dissociation of adsorbed Ir(CH2CHCHCH2) into Ir* and CH2CHCHCH2* on Ir(111) was studied in rev-vdW-DF2, where its dTS(Ir-C), breaking bond equals 2.45 Å, its rigid-slab imaginary frequency at the first-order saddle point, given as a positive number equals 72 cm-1, its Bader charge on the adsorbate in the transition state (net) equals -0.12 e and its ZPE difference between transition state and initial state equals -0.05 eV.